Calculated properties

LuY3B4 in Cm, No. 8; HSE; DOS near EF (about ±0.4 eV) 0.488 states/eV per atom
ordered Fe3Sn0.5Ge0.5 in P4/mmm, No. 123; HSE; ΔEf -0.05 eV per atom